DFT results

rev-vdW-DF2 run on the reaction Ru(Me-amd)2(CO)2* → Ru(Me-amd)2(CO)* + CO* on Ru(0001) precovered with 5.7 CO per nm², 1.59 nm² cell, Me-amd: N,N'-dimethylacetamidinate finished: TS Ru···C distance (bond cleavage) = 2.78 angstrom, imaginary frequency of the transition state (magnitude, rigid slab) = 92 cm^-1, net charge on the adsorbate at the saddle point (Bader partitioning) = -0.60 e, ZPE correction to the forward barrier = -0.04 eV
rev-vdW-DF2 run on the reaction Ru(CH3C(CH)C(CH2)CH3)* → Ru* + CH3C(CH)C(CH2)CH3* on Al/Ru-terminated RuAl(110) finished: TS Ru···C distance (bond cleavage) = 2.99 angstrom, imaginary frequency of the transition state (magnitude, rigid slab) = 38 cm^-1, net charge on the adsorbate at the saddle point (Bader partitioning) = -1.60 e, ZPE correction to the forward barrier = -0.07 eV